Relaxed structures from a DFT study of Mg substituting for Al at the coincidence interface of RuAl(110) with O-terminated α-quartz SiO2(0001)

They can include metastable forms and reference structures, such as a clean host or a free molecule. Learned potentials proposed many of the starting structures, and made any amorphous part.

A slab (Al65MgO72Ru66Si30, net moment 1.8 μB), relaxed in r2SCAN with the first 38 atoms held:
234
Lattice="0 8.4365 0 -14.9137 0 0 0 0 36.77" pbc="T T F"
Si -7.204 1.386 15.148
Si -12.244 1.448 15.185
Si -4.684 5.603 15.159
Si -9.737 5.685 15.162
Si -14.626 5.866 15.25
Si -2.287 1.564 15.309
O -5.94 1.934 15.997
O -3.353 5.96 16.013
O -13.342 0.714 16.137
O -10.944 1.733 16.104
O -10.786 4.905 16.141
O -5.75 5.009 16.231
O -13.321 6.007 16.181
O -8.534 6.11 16.173
O -8.107 0.61 16.287
O -1.005 1.626 16.315
O -3.445 1.168 16.419
O -0.766 5.387 16.441
Al -2.356 5.418 17.439
Al -5.171 1.172 17.478
Al -14.395 1.254 17.497
Ru -10.044 3.383 17.598
Ru -6.549 3.363 17.613
Al -11.093 0.989 17.743
Al -8.234 5.227 17.739
Al -11.251 5.661 17.727
Ru -9.485 7.542 17.656
Ru -12.856 7.611 17.681
Ru -3.693 7.573 17.708
Al -8.305 1.555 17.815
Ru -0.801 3.388 17.809
Al -14.129 5.356 17.78
Ru -6.838 7.683 17.772
Al -2.236 1.227 17.909
Ru -3.743 3.349 17.896
Al -5.337 5.646 17.859
Ru -0.823 7.485 17.901
Ru -12.723 3.238 17.984
O -13.851 2.838 6.516
O -3.94 2.79 6.52
O -1.364 6.989 6.504
O -8.907 2.719 6.586
O -11.407 6.955 6.597
O -6.419 6.984 6.592
O -14.807 1.983 7.496
O -4.861 2.014 7.595
O -12.311 6.102 7.625
O -2.321 6.218 7.551
O -9.785 1.904 7.669
O -7.321 6.194 7.673
Si -13.894 3.189 8.094
Si -8.885 3.176 8.137
Si -3.903 3.24 8.072
Si -6.386 7.44 8.142
Si -1.37 7.437 8.057
Si -11.425 7.354 8.165
O -2.024 0.366 8.549
O -9.603 4.503 8.648
O -4.53 4.609 8.582
O -12.162 0.229 8.693
O -7.046 0.357 8.651
O -14.597 4.506 8.655
O -2.671 2.877 9.045
O -12.681 2.799 9.082
O -7.62 2.885 9.101
O -10.179 7.028 9.141
O -5.139 7.108 9.112
O -0.158 7.074 9.058
Si -2.125 1.498 9.686
Si -14.579 5.693 9.74
Si -4.608 5.717 9.746
Si -12.166 1.428 9.768
Si -7.102 1.506 9.776
Si -9.632 5.644 9.783
O -10.678 1.659 10.346
O -13.098 5.897 10.349
O -0.686 1.807 10.356
O -8.163 5.87 10.413
O -3.164 5.987 10.425
O -5.652 1.75 10.451
O -3.145 0.978 10.83
O -8.156 1.051 10.916
O -5.642 5.191 10.874
O -13.168 1.053 10.992
O -10.643 5.183 10.966
O -0.664 5.326 10.96
Si -4.581 1.187 11.531
Si -9.639 1.252 11.515
Si -7.1 5.387 11.538
Si -14.644 1.339 11.579
Si -12.116 5.462 11.561
Si -2.138 5.508 11.582
O -5.073 8.215 12.143
O -0.334 0.001 12.245
O -7.546 3.987 12.212
O -2.606 4.081 12.176
O -10.071 8.3 12.213
O -12.646 4.135 12.306
O -9.653 2.457 12.59
O -12.093 6.668 12.631
O -4.419 2.253 12.74
O -14.619 2.487 12.719
O -7.03 6.535 12.671
O -2.111 6.603 12.781
Si -8.616 3.459 13.312
Si -3.534 3.455 13.337
Si -6.039 7.633 13.307
Si -11.106 7.739 13.321
Si -13.642 3.555 13.438
Si -1.216 7.783 13.425
O -6.902 0.408 13.913
O -11.974 0.524 13.895
O -4.505 4.581 13.928
O -9.375 4.741 13.912
O -14.522 4.74 14.098
O -2.161 0.431 14.164
O -7.92 2.687 14.529
O -5.181 6.995 14.503
O -10.321 7.053 14.541
O -12.827 2.853 14.633
O -2.596 2.951 14.567
O -0.221 7.22 14.566
Ru -12.732 1.354 19.648
Ru -6.72 1.249 19.701
Ru -3.725 5.443 19.714
Ru -9.724 5.492 19.737
Ru -0.831 5.543 19.743
Ru -0.733 1.233 19.794
Ru -9.74 1.259 19.776
Ru -3.823 1.292 19.783
Al -8.246 3.376 19.761
Al -5.326 3.402 19.849
Ru -12.699 5.441 19.76
Ru -6.782 5.498 19.778
Al -11.221 7.583 19.753
Al -5.241 7.584 19.803
Al -14.319 3.423 19.93
Al -11.104 3.402 19.913
Al -2.23 3.352 19.894
Al -14.137 7.593 19.854
Al -8.259 7.599 19.857
Al -2.348 7.638 19.88
Al -8.213 1.249 21.871
Al -14.184 1.266 21.912
Al -11.239 1.278 21.888
Al -5.292 1.276 21.91
Al -2.284 1.258 21.894
Ru -12.711 3.382 21.926
Ru -9.696 3.366 21.943
Ru -6.78 3.384 21.897
Ru -3.778 3.369 21.92
Al -14.217 5.491 21.895
Al -11.204 5.478 21.9
Al -8.261 5.503 21.904
Al -5.246 5.476 21.875
Al -2.291 5.492 21.917
Ru -12.692 7.591 21.895
Ru -9.745 7.602 21.908
Ru -6.741 7.587 21.925
Ru -3.794 7.595 21.923
Ru -0.781 7.593 21.91
Ru -0.798 3.375 21.973
Ru -12.717 1.245 24.022
Ru -9.722 1.281 24.01
Ru -6.758 1.264 24.021
Ru -3.774 1.265 24.01
Ru -0.788 1.263 24.01
Al -14.165 3.374 24.039
Al -11.241 3.374 24.027
Al -8.214 3.378 24.046
Al -5.291 3.372 24.004
Al -2.296 3.376 24.041
Ru -12.721 5.503 24.024
Ru -9.734 5.467 24.037
Ru -6.746 5.486 24.009
Ru -3.78 5.486 24.019
Ru -0.783 5.486 24.019
Al -14.221 7.592 24.014
Al -11.207 7.592 24.017
Al -8.265 7.589 24.034
Al -5.259 7.595 24.048
Al -2.273 7.591 24.016
Al -11.217 1.269 26.028
Al -8.234 1.234 26.087
Al -14.23 1.285 26.09
Al -5.255 1.259 26.122
Al -2.278 1.26 26.1
Ru -3.822 3.377 26.099
Ru -0.754 3.374 26.115
Al -14.222 5.462 26.112
Al -11.25 5.48 26.067
Al -8.223 5.514 26.087
Al -5.264 5.492 26.123
Al -2.266 5.492 26.118
Ru -6.754 7.595 26.149
Ru -3.731 7.592 26.135
Ru -9.686 3.378 26.241
Ru -6.811 3.373 26.203
Ru -12.762 7.594 26.218
Ru -9.832 7.587 26.245
Ru -0.74 7.593 26.188
Ru -12.636 3.371 26.259
Al -2.299 3.385 27.994
Ru -9.783 1.191 28.133
Ru -12.674 1.336 28.117
Ru -9.775 5.552 28.14
Al -5.254 3.374 28.184
Ru -12.706 5.404 28.189
Al -8.148 7.592 28.233
Al -5.224 7.595 28.153
Ru -6.757 1.286 28.257
Ru -3.731 1.268 28.321
Ru -0.809 1.254 28.271
Al -14.33 3.38 28.272
Ru -6.759 5.463 28.257
Ru -3.745 5.482 28.312
Ru -0.794 5.505 28.298
Al -2.247 7.585 28.254
Ru -8.386 3.368 28.442
Ru -14.093 7.598 28.383
Ru -10.961 3.369 28.486
Ru -11.509 7.577 28.473
Al -14.115 1.157 30.136
Al -5.267 1.24 30.132
Al -5.266 5.5 30.132
Al -8.347 1.347 30.159
Al -2.216 1.952 30.213
Ru -12.688 3.305 30.203
Al -2.242 4.824 30.21
Al -8.333 5.378 30.163
Ru -9.68 7.581 30.209
Al -11.229 1.208 30.266
Al -11.197 5.466 30.277
Mg -14.159 5.701 30.434

A slab (Al65MgO72Ru66Si30, net moment 1.8 μB), relaxed in r2SCAN with the first 38 atoms held:
234
Lattice="0 8.4365 0 -14.9137 0 0 0 0 36.77" pbc="T T F"
Si -7.204 1.386 15.148
Si -12.244 1.448 15.185
Si -4.684 5.603 15.159
Si -9.737 5.685 15.162
Si -14.626 5.866 15.25
Si -2.287 1.564 15.309
O -5.94 1.934 15.997
O -3.353 5.96 16.013
O -13.342 0.714 16.137
O -10.944 1.733 16.104
O -10.786 4.905 16.141
O -5.75 5.009 16.231
O -13.321 6.007 16.181
O -8.534 6.11 16.173
O -8.107 0.61 16.287
O -1.005 1.626 16.315
O -3.445 1.168 16.419
O -0.766 5.387 16.441
Al -2.356 5.418 17.439
Al -5.171 1.172 17.478
Al -14.395 1.254 17.497
Ru -10.044 3.383 17.598
Ru -6.549 3.363 17.613
Al -11.093 0.989 17.743
Al -8.234 5.227 17.739
Al -11.251 5.661 17.727
Ru -9.485 7.542 17.656
Ru -12.856 7.611 17.681
Ru -3.693 7.573 17.708
Al -8.305 1.555 17.815
Ru -0.801 3.388 17.809
Al -14.129 5.356 17.78
Ru -6.838 7.683 17.772
Al -2.236 1.227 17.909
Ru -3.743 3.349 17.896
Al -5.337 5.646 17.859
Ru -0.823 7.485 17.901
Ru -12.723 3.238 17.984
O -13.852 2.837 6.517
O -3.94 2.79 6.52
O -1.363 6.989 6.504
O -8.908 2.719 6.586
O -11.407 6.956 6.597
O -6.419 6.984 6.591
O -14.807 1.982 7.498
O -4.862 2.014 7.595
O -12.311 6.102 7.624
O -2.321 6.217 7.551
O -9.785 1.904 7.669
O -7.322 6.194 7.673
Si -13.894 3.189 8.094
Si -8.885 3.176 8.137
Si -3.903 3.24 8.072
Si -6.386 7.44 8.142
Si -1.37 7.437 8.057
Si -11.425 7.354 8.165
O -2.024 0.366 8.549
O -9.603 4.503 8.648
O -4.53 4.609 8.582
O -12.162 0.229 8.694
O -7.046 0.357 8.651
O -14.597 4.505 8.655
O -2.671 2.876 9.045
O -12.681 2.799 9.082
O -7.62 2.885 9.101
O -10.179 7.028 9.141
O -5.139 7.108 9.112
O -0.158 7.074 9.058
Si -2.125 1.498 9.686
Si -14.579 5.693 9.74
Si -4.608 5.717 9.746
Si -12.166 1.428 9.769
Si -7.103 1.506 9.776
Si -9.632 5.644 9.784
O -10.678 1.659 10.346
O -13.098 5.897 10.349
O -0.686 1.807 10.356
O -8.163 5.87 10.413
O -3.164 5.987 10.425
O -5.652 1.75 10.451
O -3.145 0.978 10.831
O -8.156 1.051 10.916
O -5.642 5.191 10.875
O -13.168 1.053 10.992
O -10.643 5.183 10.966
O -0.664 5.326 10.96
Si -4.581 1.187 11.531
Si -9.639 1.251 11.516
Si -7.1 5.387 11.538
Si -14.645 1.339 11.579
Si -12.116 5.462 11.561
Si -2.138 5.508 11.582
O -5.073 8.215 12.143
O -0.334 0.001 12.245
O -7.546 3.987 12.212
O -2.606 4.081 12.176
O -10.071 8.3 12.213
O -12.646 4.136 12.306
O -9.653 2.457 12.59
O -12.093 6.668 12.632
O -4.419 2.253 12.74
O -14.619 2.487 12.719
O -7.03 6.535 12.672
O -2.111 6.603 12.781
Si -8.616 3.459 13.312
Si -3.534 3.455 13.337
Si -6.039 7.633 13.307
Si -11.106 7.739 13.321
Si -13.642 3.555 13.438
Si -1.216 7.783 13.425
O -6.902 0.408 13.913
O -11.974 0.524 13.894
O -4.505 4.581 13.928
O -9.375 4.741 13.912
O -14.522 4.74 14.098
O -2.161 0.431 14.164
O -7.92 2.687 14.529
O -5.181 6.995 14.503
O -10.321 7.053 14.541
O -12.827 2.853 14.633
O -2.596 2.951 14.567
O -0.221 7.22 14.566
Ru -12.732 1.351 19.649
Ru -6.72 1.248 19.701
Ru -3.726 5.442 19.715
Ru -9.725 5.491 19.736
Ru -0.831 5.542 19.743
Ru -0.733 1.231 19.794
Ru -9.74 1.258 19.775
Ru -3.823 1.29 19.784
Al -8.245 3.375 19.76
Al -5.326 3.4 19.848
Ru -12.699 5.44 19.76
Ru -6.782 5.497 19.777
Al -11.221 7.582 19.754
Al -5.24 7.583 19.804
Al -14.319 3.421 19.931
Al -11.104 3.401 19.913
Al -2.23 3.351 19.894
Al -14.137 7.591 19.855
Al -8.26 7.598 19.857
Al -2.347 7.636 19.881
Al -8.214 1.249 21.872
Al -14.183 1.265 21.913
Al -11.24 1.276 21.889
Al -5.291 1.273 21.91
Al -2.283 1.256 21.894
Ru -12.711 3.38 21.925
Ru -9.695 3.364 21.941
Ru -6.778 3.382 21.897
Ru -3.778 3.368 21.92
Al -14.22 5.488 21.894
Al -11.201 5.477 21.898
Al -8.259 5.502 21.9
Al -5.246 5.475 21.874
Al -2.291 5.491 21.917
Ru -12.693 7.589 21.896
Ru -9.746 7.602 21.909
Ru -6.741 7.586 21.924
Ru -3.791 7.594 21.924
Ru -0.779 7.592 21.913
Ru -0.799 3.372 21.974
Ru -12.718 1.243 24.026
Ru -9.724 1.279 24.012
Ru -6.758 1.263 24.021
Ru -3.772 1.263 24.011
Ru -0.787 1.262 24.012
Al -14.166 3.373 24.039
Al -11.238 3.374 24.023
Al -8.213 3.377 24.043
Al -5.29 3.371 24.005
Al -2.298 3.374 24.041
Ru -12.722 5.502 24.013
Ru -9.723 5.468 24.032
Ru -6.746 5.485 24.009
Ru -3.783 5.486 24.018
Ru -0.789 5.484 24.019
Al -14.222 7.591 24.022
Al -11.211 7.591 24.022
Al -8.262 7.59 24.035
Al -5.26 7.595 24.046
Al -2.268 7.59 24.023
Al -11.22 1.266 26.037
Al -11.236 5.482 26.033
Al -8.235 1.232 26.087
Al -14.231 1.285 26.1
Al -5.257 1.257 26.12
Al -2.273 1.255 26.103
Ru -3.823 3.37 26.098
Ru -0.759 3.375 26.114
Al -14.22 5.46 26.091
Al -8.213 5.513 26.102
Al -5.266 5.488 26.129
Al -2.288 5.491 26.123
Ru -6.752 7.596 26.146
Ru -3.734 7.593 26.133
Ru -9.682 3.376 26.238
Ru -6.809 3.369 26.198
Ru -12.773 7.595 26.237
Ru -9.828 7.589 26.243
Ru -0.734 7.59 26.204
Ru -12.629 3.371 26.251
Al -2.306 3.385 27.998
Ru -9.775 1.195 28.138
Ru -12.674 1.338 28.14
Ru -12.68 5.414 28.14
Ru -9.79 5.555 28.134
Ru -6.759 1.286 28.248
Al -14.321 3.368 28.241
Al -5.256 3.388 28.194
Al -8.146 7.585 28.231
Al -5.224 7.579 28.165
Ru -0.814 1.249 28.285
Ru -3.738 1.265 28.313
Ru -6.759 5.464 28.263
Ru -3.755 5.479 28.325
Ru -0.788 5.495 28.265
Al -2.259 7.576 28.255
Ru -8.381 3.381 28.43
Ru -14.082 7.593 28.445
Ru -10.961 3.377 28.482
Ru -11.494 7.594 28.476
Al -5.273 1.247 30.125
Al -14.123 1.201 30.153
Al -8.335 1.366 30.16
Al -2.239 1.935 30.212
Ru -12.745 3.371 30.212
Al -2.235 4.871 30.186
Al -8.358 5.383 30.151
Al -14.132 5.535 30.152
Ru -9.691 7.602 30.206
Al -11.224 1.257 30.27
Al -11.236 5.499 30.269
Mg -5.281 5.5 30.39
